Simulation summary

* TaZn₃Ga₃ (R3̄m): DFT (r2SCAN) Ta–Ga nearest-neighbor distance 2.70 Å, d_NN(Zn–Zn) 2.70 Å
* Ba₄Co₂S₄I₅ (I4/m): r²SCAN+rVV10 Co–S nearest-neighbor distance 2.20 Å, Ba–S nearest-neighbor distance 3.14 Å, Ba–I nearest-neighbor distance 3.53 Å
* La₃Zn₂Al (P3̄m1): DFT (r2SCAN) La–Zn nearest-neighbor distance 3.25 Å, La–Al nearest-neighbor distance 3.27 Å
* RbAlBr₆ (P1): r²SCAN+rVV10 Al–Br nearest-neighbor distance 2.30 Å, d_NN(Br–Br) 2.39 Å, Rb–Br nearest-neighbor distance 3.50 Å
* Ba₄LaSn₃O₁₂ (Im3̄m): DFT (r2SCAN) Sn–O nearest-neighbor distance 1.97 Å, La–O nearest-neighbor distance 2.30 Å, Ba–O nearest-neighbor distance 3.02 Å
* Cu₂FeO₄ (Pm): r²SCAN+U Cu–O nearest-neighbor distance 1.90 Å, Fe–O nearest-neighbor distance 1.98 Å
* GaSnO₂ (R3̄m): DFT (r2SCAN) Ga–O nearest-neighbor distance 2.02 Å, Sn–O nearest-neighbor distance 2.30 Å
* Ti₅Ru₃ (P4/mmm): DFT (r2SCAN) Ti–Ru nearest-neighbor distance 2.64 Å
* LiAg(BF₄)₂ (P3̄m1): DFT (r2SCAN) B–F nearest-neighbor distance 1.39 Å, Li–F nearest-neighbor distance 2.00 Å, Ag–F nearest-neighbor distance 2.57 Å
* U₂Os₃Si₅ (C2/c): DFT (r2SCAN) Os–Si nearest-neighbor distance 2.36 Å, U–Si nearest-neighbor distance 2.95 Å
* CrRhIr (I4mm): DFT (r2SCAN) Cr–Ir nearest-neighbor distance 2.65 Å, Cr–Rh nearest-neighbor distance 2.67 Å
* BaSr₅Au₆ (Cmmm): DFT (r2SCAN) Sr–Au nearest-neighbor distance 3.26 Å, Ba–Au nearest-neighbor distance 3.37 Å
* Ti₄RhIr (C2/m): DFT (r2SCAN) Ti–Rh nearest-neighbor distance 2.67 Å, Ti–Ir nearest-neighbor distance 2.68 Å
* V₂MoPd (P4/nmm): DFT (r2SCAN) V–Pd nearest-neighbor distance 2.60 Å, V–Mo nearest-neighbor distance 2.62 Å
* BaSr₂Al₉ (R3̄m): DFT (r2SCAN) d_NN(Al–Al) 2.75 Å, Sr–Al nearest-neighbor distance 3.37 Å, Ba–Al nearest-neighbor distance 3.40 Å
* beta-Al2Te3 (P21/c): r²SCAN+rVV10 Al–Te nearest-neighbor distance 2.55 Å
* Fr₃GaO₃ (C2/m): r²SCAN+rVV10 Ga–O nearest-neighbor distance 1.85 Å, Fr–O nearest-neighbor distance 2.94 Å
* Mn₅Rh₆Ge (Immm): DFT (r2SCAN) Rh–Ge nearest-neighbor distance 2.57 Å, Mn–Rh nearest-neighbor distance 2.60 Å
* SrPdBi₂ (Cmcm): r²SCAN+rVV10 Pd–Bi nearest-neighbor distance 2.68 Å, Sr–Bi nearest-neighbor distance 3.54 Å
* C28H22Cl2CuN6O2S2 (P-1): r²SCAN+rVV10 C–H nearest-neighbor distance 1.08 Å, C–O nearest-neighbor distance 1.27 Å, C–N nearest-neighbor distance 1.32 Å, d_NN(C–C) 1.37 Å, C–S nearest-neighbor distance 1.76 Å, Cu–N nearest-neighbor distance 1.97 Å
* V₃Mo₂Al (P4/mmm): DFT (r2SCAN) V–Mo nearest-neighbor distance 2.60 Å, V–Al nearest-neighbor distance 2.70 Å
* Mo₃Te₂Se₂S₂ (P3m1): r²SCAN+rVV10 Mo–S nearest-neighbor distance 2.44 Å, Mo–Se nearest-neighbor distance 2.53 Å, Mo–Te nearest-neighbor distance 2.69 Å
* ScHf₅ (P6̄2m): DFT (r2SCAN) d_NN(Hf–Hf) 3.12 Å, Sc–Hf nearest-neighbor distance 3.15 Å
* NaInMo₂O₈ (P1̄): DFT (r2SCAN) Mo–O nearest-neighbor distance 1.71 Å, In–O nearest-neighbor distance 2.13 Å, Na–O nearest-neighbor distance 2.20 Å